DFT results

Tl3AsS3 [R3m, rhombohedral]; DD-RSH-CAM with spin-orbit coupling; offset of the lowest direct gap above the band gap calculated with DD-RSH-CAM: 0.00 eV
BaAcScHfO6 [P-1, triclinic]; DFT (r2SCAN); ΔHf: -3.73 eV per atom
GdHg5 [P6_322, hexagonal]; DFT (r2SCAN); ΔHf: -0.21 eV per atom
calcium monoaluminate (CaAl2O4) [P2/c, monoclinic]; DFT (r2SCAN); ΔHf: -3.29 eV per atom; vs experimental value: CaAl2O4 (P21/c): formation enthalpy = -2323 kJ/mol, or -3.4394 eV/atom (298 K)
Mg7Fe4O8(OH)10 [P3m1]; r²SCAN+rVV10 (remark: the magnetic order is undecided); magnetization M: 0.13 Bohr magnetons per atom
barium copper sulfide fluoride (BaCuSF) [P4/nmm, tetragonal]; r²SCANh; theoretical smallest valence-to-conduction band separation at the same k-point: 2.60 eV; mass density: 5.51 g/cc; vs experimental value: band gap = 3.2 eV (P4/nmm, 298 K, bulk, undoped)
Ti3N [P6322]; isotropic Eliashberg theory in PBEsol; superconducting transition temperature from isotropic Eliashberg theory: 0.0 K
mercury chromium selenide (HgCr2Se4) [Imma, orthorhombic]; DFT (r2SCAN); mean atomic volume: 22.7 Å^3/atom
Lu2YMg3 [P-3m1, trigonal]; DFT (r2SCAN); mean atomic volume: 26.4 Å^3/atom
lanthanum cobalt manganese oxide (La2CoMnO6) [Pmma, orthorhombic]; hybrid DFT (HSE06); bandgap calculated with the HSE06 hybrid functional: 0.00 eV
LuY2P3 [P-3m1]; DFT-PBE; ΔHf: -1.64 eV per atom
K2PtP4 [C2/m, monoclinic]; DFT (r2SCAN); mass density: 3.99 g/cc; cohesion energy: 3.51 eV per atom; density of states at the Fermi level: 0.05 per eV per atom
CaEuO2 [P4/mmm, tetragonal]; DFT (r2SCAN); maximum atomic magnetic moment μ_max: 6.60 μB; saturation magnetic polarisation Js: 1.35 T; abs((N_↑ − N_↓)/(N_↑ + N_↓)) at EF: 82 %; energy change from FM to the most stable non-FM ordering: 6 meV per magnetic atom
Mn2Cr5O12 [Cc, monoclinic], transition: Curie; r²SCAN+U fit to orders; TC^MFA (total-energy mapping): 609 K; Curie–Weiss temperature ΘCW from exchange parameters fitted to magnetic orderings: 395 K; spin-wave bandwidth from exchange constants fitted to magnetic orderings: 289 meV; Dsw (energy-mapping method): 74 meV Å²
BiOsTcO6 [P-31c]; DFT (r2SCAN); maximum atomic magnetic moment μ_max: 1.60 μB; saturation magnetic polarisation Js: 0.00 T
Hf3Ni2Os3B2 [P2/m, monoclinic]; DFT (r2SCAN); ΔHf: -0.64 eV per atom